First-principles data

According to B2GP-PLYP-D3(BJ)//ωB97X-D3(BJ), the gas-phase dissociation Ni(CO)3(NMe3) → Ni(CO)3 + NMe3 (remark: not checked against measurements) has a bond dissociation energy at 0 K of 1.26 eV.